Calculated properties

At the r²SCAN level, HfGe (Pnma) shows a D_calc of 11.49 g cm⁻³, an E_hull (compound itself excluded from the hull) of 2 meV atom⁻¹, a cohesive energy of the solid of 5.81 eV atom⁻¹ and a Fermi-level density of states of 0.17 per eV per atom. At the r²SCAN level, Ta6Ni16Ge7 (Fm-3m) shows a net magnetization of 0.00 μ_B/atom.